First-principles data

formula	system	functional	boron-11 quadrupole coupling constant (QCC) [MHz]	EFG asymmetry parameter η	Voronoi spin population of the atom [electrons]	integrated s spin density inside the atomic PAW sphere [electrons]	p-projected spin magnetization within the atom's PAW sphere [electrons]
zinc blende boron nitride	V_B defect, charge -2, spin 1/2, about C3v symmetry, nucleus: B with 4 N at 1.52 to 1.59 Å, 1.52 Å from the atom with the most spin, mean of 3 alike	HSE06	0.53	0.53	-0.007	-0.004	-0.013